First-principles data

MACE-MPA-0 (machine-learned potential) predicts that TiZr$_2$TaN$_4$ in Cmmm has a bulk modulus B$_0$ of 275 GPa.
DFT-r2SCAN predicts that chalcopyrite CuBS$_2$ (+2.25% biaxial strain in the (100) plane, other dimensions held) has a mean NN distance of 2.055 Å, a minimum first-shell distance around Cu of 2.296 Å and a longest Cu bond length in the first coordination shell of 2.297 Å.
DFT-HSE06 predicts that Sc3Co2Ga in P4/mmm (-2.4% uniaxial strain along [001]) has an electronic DOS in a window of about ±0.2 eV centered on the Fermi energy of 0.338 states/eV per atom, a DOS spin polarization near E$_F$ of 30.34 %, a highest spin magnetic moment among all atomic sites of 1.666 μ_B and a σ$_{uniaxial}$ (tensile > 0) of -3.308 GPa.
DFT-PBEsol gives Hf4AlSiC2 in P-6m2 a lowest zone-centre optic mode frequency (negative when imaginary) of 59.12 cm-1, a phonon-induced electrical resistivity parallel to the basal plane at 300 K of 22.91 micro-ohm cm, a phonon-induced electrical resistivity in the c direction at 300 K of 32.51 micro-ohm cm, an electron-phonon coupling constant λ of 0.375 and an electron mean free path λ (300 K) of 7.223 nm.
DFT-PBEsol predicts that Ir$_4$GeSi in P4/mmm has an atomic volume of 15.1 A^3/atom.
DFT-PBEsol predicts that Cd$_2$MgF$_6$ in P$\bar{3}$1m has a static relative permittivity of 7.2.
DFT-r2SCAN predicts that SrCd$_4$O$_5$ in I4/m has a ΔE$_f$ of -1.60 eV atom⁻¹.
DFT-HSE06 predicts that MoNb in Fd$\bar{3}$m has a bulk modulus B$_0$ of 237 GPa.